Calculated properties

Calculations on La₂CdN [#63] with DFT-r2SCAN yield a ρ_calc of 6.96 g/cm^3, a formation energy ΔEcp relative to the most competing phases of 23 meV atom⁻¹, a cohesive energy of 4.37 eV atom⁻¹ and a total density of states (TDOS) at EF of 0.53 per eV per atom.
With DFT-r2SCAN, we obtain for Zr₅Al₃C(112̄0) [#193] a specific surface energy of 1.9 J/m².